Calculated properties

According to rev-vdW-DF2, the reaction SiHI2* → SiHI* + I* on Si-terminated C49-TiSi2(021) (axes a < c < b) (remark: the saddle has no imaginary mode on a rigid slab; the surface itself rearranges) has a Si-I bond length in the transition state (breaking bond) of 3.54 Å, a q_Bader(ads) at the TS of -0.74 e and a zero-point energy correction to the forward activation energy of 0.00 eV. According to transition-state theory on optB88-vdW//r²SCAN+rVV10, the reaction InCp → In* + C5H5* (InCp = (cyclopentadienyl)indium) on bare TiN(100) (1.16 nm² cell, gas at 10 Pa) (remark: r2SCAN+rVV10 missed its lab check on sticking probabilities; a lower path may exist; its electronic state is in doubt; the product can fall back, so it assumes a further step that takes 1 s) has a log10 of the net turnover frequency in s⁻¹ at 150 °C, neglecting competing reactions of 0.8, a log10 of the net turnover frequency in s⁻¹ at 250 °C, neglecting competing reactions of -1.7, a log10 of the net turnover frequency in s⁻¹ at 350 °C, neglecting competing reactions of -3.4 and a log10 of the net turnover frequency in s⁻¹ at 450 °C, neglecting competing reactions of -4.5. According to r²SCAN, an O atom (bonded to 1 In, 1 Ga and 1 Zn; 2.77 Å from the defect) at an O vacancy (charge 0; the missing O was bonded to 2 In, 1 Ga and 1 Zn; nearest metals Zn at 1.5 Å, In at 1.9 Å, Ga at 2.5 Å, In at 2.6 Å and Zn at 3.1 Å) in amorphous phase of In-Ga-Zn-O with 2:1:2 cation stoichiometry (remark: not checked against measurements; a learned potential made the glass; with the core hole its sign may differ) has an O 1s XPS binding energy shift (initial-state approximation) referenced to the mean of all O sites in the defect-free film of -0.07 eV and an O 1s binding energy shift in the initial-state approximation, relative to the same atom without the defect of 0.27 eV. At the r²SCAN+rVV10//rev-vdW-DF2 level, the reaction Ru(Me-amd)2* → Ru(Me-amd)* + Me-amd* on Ru(10-11) (Me-amd: N,N'-dimethylacetamidinate) (remark: the same calculation in rev-vdW-DF2 missed its lab check; a much lower path may exist; DFT didn't follow the whole path) shows an energy barrier for the surface reaction from the adsorbed initial state of 1.69 eV. At the HSE06 on r²SCAN geometries level, a Ga atom (bonded to 4 O; 3.86 Å from the defect) at an O vacancy (charge 0; the missing O was bonded to 2 In and 1 Zn; nearest metals Zn at 1.6 Å, In at 1.9 Å, In at 1.9 Å, Ga at 3.3 Å and Zn at 3.6 Å) in a-InGaZnO4 obtained at a quenching rate of 3 K ps⁻¹ (remark: such values missed their lab check; a learned potential made the glass) shows a ⁷¹Ga quadrupolar coupling constant C_Q of 12.5 MHz. At the PBEsol ΔSCF on r²SCAN+rVV10 geometries level, a surface Al atom (bonded to 6 Ni and 4 Al, and to As of the adsorbate; level with the adsorbate-free surface's top heavy atom; one of 2 alike) beside reacted AsH3 (split into AsH (on Al and Ni) and 2 × H (on Ni)) on pristine NiAl (110) facet (surface coverage 1.08 nm⁻²) (remark: its lab check passed, but had no case like this; other products may be lower) shows an Al 2p3/2 binding energy shift relative to the substrate peak of 0.28 eV. At the r²SCAN+rVV10 level, a single Ni adatom on a pseudomorphic Ni monolayer on Co(0001) (remark: not checked against measurements; the added element's arrangement is assumed) shows a hopping diffusion barrier E_hop along the lowest-barrier direction of 0.074 eV. According to B2GP-PLYP-D3(BJ)//ωB97X-D3(BJ), the Ir–Br bond in gas-phase IrBr (remark: not checked against measurements; includes a large, rough spin-orbit shift) has a dissociation energy at 0 K of 3.02 eV. At the DD-r²SCAN level, S on N's site in beta-Si3N4 (P63/m) (on the N site with 3 Si neighbours at a mean 1.74 Å, net spin 1 μB at charge -2 and 0 μB at charge -3, in a metastable form at charge -2) (remark: it has rearranged away from the named sites; one charge is never the lowest (negative U)) shows a transition level ε(-2/-3) measured from the VBM of 4.81 eV and a transition level ε(-2/-3) measured down from the CBM of 2.14 eV. According to one-shot HSE06 on r²SCAN+rVV10 orbitals and geometries, a free-standing (011) slab of polar orthorhombic (Pca21) ZrO2 with 8 cation layers (1 by 2 cell, polar axis c, positive face takes up 1 OH⁻ and negative face an equal number of H⁺ per 76 Å² cell) (remark: not checked against measurements) has an energy of the parent bulk crystal relative to the bulk monoclinic (P21/c) phase of 62.4 meV per cation. According to optB88-vdW//rev-vdW-DF2, SiBrCl_ads → SiCl_ads + Br_ads on silicon-terminated NbSi2(10-12) (remark: the same calculation in rev-vdW-DF2 missed its lab check; the saddle has no imaginary mode on a rigid slab; the surface itself rearranges) has an energy barrier for the surface reaction from the adsorbed initial state of 0.09 eV. According to transition-state theory on optB88-vdW//r²SCAN+rVV10, the reaction O-H* + Ru(EtCp)2 → O-Ru(EtCp)* + EtCpH (Ru(EtCp)2 = bis(ethylcyclopentadienyl)ruthenium) at a full inhibitor layer of trimethoxy(propyl)silane (bound by Si(nPr)(OMe)3 + H* → SiC5H13O2* + CH4O; 1.6 per nm²) on amorphous Ta2O5 surface bearing 4.7 OH groups per nm² (1.27 nm² slab cell, gas phase at 10 Pa) (remark: not checked against measurements; an unconfirmed saddle; one patch of a glass that a learned potential made; the separated products may be too high; the slab has a lower form; with estimated vibrations) has a log10 of the net turnover frequency in s⁻¹ at 150 °C, neglecting competing reactions of -11.1, a log10 of the net turnover frequency in s⁻¹ at 250 °C, neglecting competing reactions of -8.2 and a log10 of the net turnover frequency in s⁻¹ at 350 °C, neglecting competing reactions of -6.7. At the HSE06-D3//r²SCAN+rVV10 level, Ti(OiPr)4 adsorbed on bare AlN(10-10) (undissociated, 0.59 molecules/nm²) (remark: not checked against measurements) shows an E_slab+ads − E_slab − E_ads,free of -5.93 eV. According to r²SCAN+rVV10, an M-phase (P21/c) Hf0.5Zr0.5O2 (110) film with 8 layers of metal ions and vacuum on both sides (Hf and Zr ordered in alternating planes, 1 × (O → 2 F) per face per 38 Å² surface cell) (remark: not checked against measurements; the k-mesh can miss a band edge) has a higher of the two faces' vacuum levels minus the valence band edge energy of 8.30 eV, an IE (lower-E_vac face) of 8.26 eV, an electron affinity referenced to the higher of the slab's two vacuum levels of 3.97 eV, an electron affinity (EA) on the lower-vacuum-level side of 3.93 eV and a calculated VBM–CBM gap (counting any surface states) of 4.33 eV. At the rev-vdW-DF2//r²SCAN+rVV10 level, the removal of one surface atom as InCl(g) on initially bare InP(110), after adsorbing 4.1 HCl per nm² (1.47 nm² cell) (remark: not checked against measurements; an upper bound) shows a ΔE_rem (minimum over sites found, any ligands supplied by the surface) of 2.75 eV. According to r²SCAN+rVV10, the reaction Ru(EtCp)2 → C14H17Ru* + H* (by C-H scission; Ru(EtCp)2 = bis(ethylcyclopentadienyl)ruthenium) at a full inhibitor layer of pyridine (bound by pyridine → C5H4N* + ½ H2; 4.7 per nm²) on Cu (111), bare (1.48 nm² surface unit cell) (remark: the inhibitors move aside, over an unknown barrier) has a TS bond length of the reacting C–H pair of 1.91 Å, a TS bond length of the reacting H–Cu pair of 1.61 Å and a TS bond length of the reacting C–Cu pair of 2.25 Å. According to HSE06, V_Si in HfSiO4 (#141) (charge -1, spin 1/2, about C1 symmetry, nucleus: O with 1 O at 1.31 Å and 2 Hf at 2.17 to 2.30 Å, 1.31 Å from the atom with the most spin) has an isotropic part of the ¹⁷O hyperfine tensor of -26.6 MHz, an electron–nuclear dipolar coupling constant T for ¹⁷O (A∥ = A_iso + 2T) of -48.0 MHz, a nuclear quadrupole coupling constant of ¹⁷O of -14.0 MHz, an EFG asymmetry parameter η of 0.36, a site spin magnetisation (Voronoi-cell integration) of 0.262 electrons and a s-projected spin magnetization within the atom's PAW sphere of 0.005 electrons. According to ωB97M-V//PBE0-D3(BJ), the gas-phase reaction ZrCp2(NH2)2 → ZrCp2(NH2) + NH2 (remark: not checked against measurements) has a bond dissociation enthalpy at 298 K of 336.2 kJ/mol, a reaction free energy at 298 K and 1 bar of 289 kJ/mol, a reaction free energy at 500 K and 1 bar of 258 kJ/mol and a reaction free energy at 700 K and 1 bar of 227 kJ/mol. At the B2GP-PLYP-D3(BJ)//ωB97X-D3(BJ) level, the gas-phase dissociative ionization e⁻ + Ga(CH2SiMe3)Cl2 → GaCl2⁺ + CH2SiMe3 + 2 e⁻ (remark: not checked against measurements) shows a 0 K thermochemical threshold energy of 11.43 eV. At the r²SCAN+rVV10 level, the removal of one surface atom as AlBr3(g) on (0001)-oriented α-Al2O3 with 10.2 HBr/nm² adsorbed on a previously adsorbate-free surface (surface unit cell of 1.37 nm²) (remark: not checked against measurements; a rebuilt layer, which a real surface needn't reach; an upper bound) shows a ΔE_rem (minimum over sites found, any ligands supplied by the surface) of 1.28 eV. According to HSE06-D3(BJ)//r²SCAN+rVV10, the reaction SiH4(g) + H* → SiH3* + H2(g) (exchange with a surface group; the molecule's Si atom gives one of its own H atoms to the leaving group, and takes the surface's) at a surface Si atom on H-covered Si(001)-2×1, strained by +1.5% in its plane (2.44 nm² cell) (remark: not checked against measurements) has a pre-reaction adsorption energy, negative when bound of -0.31 eV, a ΔE_rxn from the separated reactants to the separated products of -0.28 eV, a reaction energy excluding product desorption (separated reactants to adsorbed products) of -0.32 eV and a desorption energy E_des (gaseous product) of 0.04 eV. According to r²SCAN-D4//ωB97X-D3(BJ), gaseous GaEt2Cl (name: chlorodiethylgallium) (remark: this method's mean absolute error is over its lab check's limit) has a vertical ionisation energy (VIE) of 8.93 eV. According to rev-vdW-DF2//r²SCAN+rVV10, the reaction PH3(g) → PH2* + H* (dissociative adsorption; PH2 goes to the Si atom and H to the P atom) at the two atoms of one dimer (bare Si and bare P) on unpassivated, adsorbate-free Si(001) surface, 2×1 (surface cell area 2.36 nm²) (remark: r2SCAN+rVV10 missed its lab check on barriers; a lower path may exist; the adsorbed state is at another site) has a forward reaction barrier from the adsorbed state of 0.97 eV. At the r²SCAN + Kubo-Greenwood on PBEsol geometries level, random substitution of silicon by platinum in PtSi (#62) (3.0 defects per 100 lattice sites, i.e. 6% of the Si sublattice, static lattice, directionally averaged) (remark: not checked against measurements; the perfect host distorts too; part may come from the host's own distortion) shows a residual (zero-temperature) resistivity of 46.2 μΩ-cm and a residual electrical resistivity normalized by defect concentration of 15 μΩ cm per % of sites. According to HSE06+rVV10 on r²SCAN+rVV10 geometries, Re single atom on a free-standing 1H-MoS2 monolayer with a single O-for-S substitution in the top S layer (remark: not checked against measurements; a trap on the path costs more to leave; from below, a trap on the path costs more to leave) has an activation energy for passing through the sheet from above, starting from the landing site of 1.05 eV and a penetration barrier from below, relative to the landing site of 0.81 eV. At the collision-limit rate theory on PBE0-D3(BJ)//ωB97X-D3(BJ) level, the gas-phase ligand exchange MoO2F2 + Al(CH3)2Cl → MoO2ClF + Al(CH3)2F (remark: not checked against measurements; no saddle was found, and the real rate may be far lower) shows an upper limit to log₁₀ k at 100 °C (high-pressure limit, k in cm³ molecule⁻¹ s⁻¹) of -9.5, an upper limit to log₁₀ k at 200 °C (high-pressure limit, k in cm³ molecule⁻¹ s⁻¹) of -9.5, an upper limit to log₁₀ k at 300 °C (high-pressure limit, k in cm³ molecule⁻¹ s⁻¹) of -9.5 and an upper limit to log₁₀ k at 400 °C (high-pressure limit, k in cm³ molecule⁻¹ s⁻¹) of -9.4. At the RPBE//rev-vdW-DF2 level, Si-terminated Mo3Si(110) with an adlayer of (CH3)3CN (1.35 nm² surface supercell) (remark: not checked against measurements) shows a mean formation energy per adsorbate at 0.7 per nm², referenced to CH4(g), NH3(g) and H2(g) of 3.60 eV, a mean formation energy per adsorbate at 1.5 per nm², referenced to CH4(g), NH3(g) and H2(g) of 3.61 eV, a mean formation energy per adsorbate at 2.2 per nm², referenced to CH4(g), NH3(g) and H2(g) of 3.67 eV, a mean formation energy per adsorbate at 3.0 per nm², referenced to CH4(g), NH3(g) and H2(g) of 4.01 eV and a mean formation energy per adsorbate at 3.7 per nm², referenced to CH4(g), NH3(g) and H2(g) of 4.56 eV. According to HSE06 on r²SCAN+rVV10 geometries, α-PbO2-type TiO2 with 4 Ta for Ti and 1 Ti vacancy in 16 formula units (most stable of the configurations tested, unstressed) (remark: the same calculation in r2SCAN+rVV10 missed its lab check; the rutile cell can't hold a distortion that may lower it; these methods wrongly put other TiO2 phases below rutile; the α-PbO2-type cell's phonons weren't tested) has an energy relative to rutile of 3.0 meV per formula unit. According to HSE06-D3(BJ)//r²SCAN+rVV10 with a CCSD(T) cluster correction, the etch step (*Ge)2(*GeH)GeH + HF(g) + H2O(g) → (*Ge)2(*GeH)GeF + H2(g) + H2O(g) (HF replacing H, with H2O as the proton's relay) on Ge(100)-(2×1), with one H on each dimer atom (1.28 nm² cell) (remark: r2SCAN+rVV10 missed its lab check on barriers) has a ΔE‡ relative to the adsorbed reactants of 1.91 eV, an E_TS (relative to separated reactants) of 1.27 eV and a reverse barrier from the adsorbed products of 1.95 eV. At the RPBE//rev-vdW-DF2 level, the reaction CHC* → CH* + C* on Rh(111) shows an energy barrier for the surface reaction from the adsorbed initial state of 0.87 eV. At the ωB97M-V//ωB97X-D3(BJ) level, removal of one neutral chlorine atom from gaseous SeO2Cl2⁻ to leave SeO2Cl⁻ (remark: not checked against measurements) shows a fragmentation energy at 0 K of 1.07 eV. At the rev-vdW-DF2 level, the reaction CH3CHCHN(CH2)CH2* → CH2CHCHN(CH2)CH2* + H* on Si-terminated NiSi2(111) (remark: not checked against measurements) shows a Δ_rE for separately adsorbed species of 0.62 eV.